When Ca3(BO3)2 (R-3c) is calculated with r²SCAN+U ΔSCF, scaled to measurement, the estimated position of the lowest-energy 4f–5d absorption of trivalent cerium is 3.46 eV.
When ZnMoN2 (P6_3mc) is calculated with r2SCAN, the atomic volume is 10.5 Å^3/atom.
When PdAl3 (Cmcm) is calculated with r2SCAN, the formation energy is -0.46 eV per atom.
We ran r²SCAN+rVV10 on Sr3PbSe4 (Cmmm) and found that its theoretical density is 5.40 g/cm³, its energy relative to the most stable decomposition products is 10 meV atom⁻¹ and its atomization energy per atom is 4.41 eV per atom.